First-principles data

cubic La2O3 (Ia-3), interstitial W | DD-RSH-CAM | d$_{min}$(W–O), q = +6 1.90 Å | d$_{min}$(W–O), q = +5 1.89 Å | d$_{min}$(W–O), q = +4 2.02 Å | d$_{min}$(W–O), q = +3 2.13 Å | d$_{min}$(W–O), q = +2 2.16 Å | d$_{min}$(W–O), q = +1 2.27 Å
Zn$_2$SnO$_4$ (#91), point defect $\mathrm{W_{Sn}}$ | hybrid DFT (HSE06) | d$_{min}$(W–O), q = +2 1.82 Å | off-center distance of the W dopant, charge state +2 0.10 Å | d$_{min}$(W–O), q = +1 1.84 Å | off-center distance of the W dopant, charge state +1 0.06 Å